| formula | space group | case | functional | remark | electron affinity χ [eV] |
|---|---|---|---|---|---|
| Cd5S4Te(100) | I-4m2 | 6.3 Å film | PBEsol | - | 4.12 |
| Sb2S2Te | R3m | sheet, 1 layer | HISS | doubtful | 3.93 |
| CaZrV2O8(100) | I-4m2 | 3.5 Å film | PBEsol | - | 4.34 |
| In3Al2Sb5(100) | Imm2 | 9.0 Å film | PBEsol | - | 4.01 |
| CuMnBiSe3(010) | P2_1/m | 7.9 Å film | HSE06 | not the ground state | 3.99 |
| ScTaS4 | P2/m | sheet, 3 layers | HSE06+D3 | - | 5.87 |
| NpSeO5 | P2_1/m | sheet, 2 layers | HISS | doubtful: the result may owe much to the strain of another method's geometry | 4.13 |
| KLiO(001) | Cmce | 12.8 Å film | GAM | - | 2.34 |